Calculated properties

According to r2SCAN+rVV10, the reaction N-H* + Rh(acac)3 → N-Rh(acac)2* + Hacac (Rh(acac)3 = tris(acetylacetonato)rhodium) on amorphous Si3N4 with 4.3 NH2 and 4.3 NH per nm² (2.33 nm² cell) (remark: its edge-sharing tetrahedra may be unusually reactive; one patch of a glass that a learned potential made; the slab has a lower form) has a length of the new Rh-N bond in the product of 1.95 Å.